When monoclinic VSnSe2Te2 (P2/m, monoclinic) is calculated with rVV10 (remark: not the ground state), the compression modulus is 36 GPa.

When tetragonal SnSe3 (P4/nmm, tetragonal) is calculated with HSE06, the compression modulus is 34 GPa.

When Sr2Ti2O5 (P4/mmm) is calculated with r2SCAN, the compression modulus is 144 GPa.

When tetragonal RhAgIr6 (P4/mmm, tetragonal) is calculated with PBEsol, the compression modulus is 329 GPa.

We ran PBEsol on orthorhombic NiPtSi2 (Pmc21, orthorhombic) (at the lattice parameters of IrPtSi2) and found that its compression modulus is 122 GPa.

We ran rigid-ion Morse (force field) on cubic Ba3GeO5 (P-43m, cubic) and found that its compression modulus is 57 GPa.

We ran SevenNet-l3i5+D3(BJ) (machine-learned potential) on C18H15IF3NO (P1) and found that its compression modulus is 11 GPa.

When monoclinic SrCa2PbTe4 (P2/m, monoclinic) is calculated with SevenNet-l3i5 (machine-learned potential), the compression modulus is 33 GPa.

When monoclinic IrRu4Ni3 (P2/m, monoclinic) is calculated with PBEsol, the compression modulus is 302 GPa.

When rhombohedral Ti4MoC2N3 (R3m, rhombohedral) is calculated with PET-OMat-S (machine-learned potential), the compression modulus is 265 GPa.

We ran PBEsol on VB4 (Immm) and found that its compression modulus is 268 GPa.

When YTaO4 (Cmc21) is calculated with optPBE-vdW, the compression modulus is 111 GPa.